crystal; case; method; remark; quadrupole coupling C_Q of ¹⁷O [MHz]; field-gradient asymmetry η
amorphous indium zinc oxide with an atomic In:Zn ratio of 5:1; "O atom (bonded to 3 In and 1 Zn; 3.41 Å from the defect) at interstitial H (charge -1; as a hydroxyl; nearest metals In at 2.6 Å, In at 2.6 Å, In at 2.7 Å, Zn at 2.9 Å and In at 2.9 Å)"; r2SCAN; "such values missed their lab check; a learned potential made the glass; it may ionize in a larger cell; metals trap two of the electrons, and in HSE06 such forms are almost never as stable as charge +1; includes a lasting rearrangement of the glass"; 2.95; 0.38
amorphous In-Ga oxide (In:Ga = 1:5); "O atom (neighbours Ga at 1.84 Å (which has 4 O), Ga at 1.85 Å (4 O), Ga at 1.97 Å (5 O); 2.57 Å from the defect) at an O vacancy holding one H (charge +1; as H on metal; the missing O was bonded to 3 Ga; nearest metals Ga at 2.0 Å, Ga at 2.1 Å, Ga at 2.2 Å, In at 3.5 Å and In at 3.7 Å)"; r2SCAN; "such values missed their lab check; a learned potential made the glass"; 6.03; 0.78
amorphous gallium zinc oxide with an atomic Ga:Zn ratio of 5:1; "O atom (of a hydroxyl; neighbours Ga at 1.86 Å (which has 4 O), Ga at 1.89 Å (4 O); H at 1.001 Å; 1.0 Å from the defect) at an O vacancy holding two H (charge +2; as one H on metal and a hydroxyl; the missing O was bonded to 3 Ga; nearest metals Ga at 1.6 Å, Ga at 2.6 Å, Ga at 3.0 Å, Ga at 3.3 Å and Ga at 3.3 Å)"; r2SCAN; "such values missed their lab check; a learned potential made the glass"; 5.28; 0.54